{"formula": "chalcopyrite copper indium disulfide(110) surface", "case": "thickness t = 9.7 Å", "xc": "r2SCAN", "average nearest-neighbour interatomic distance [Å]": 2.308, "film thickness t from the outermost nuclear positions [Å]": 8.250, "shortest nearest-neighbor distance [Å]": 2.201}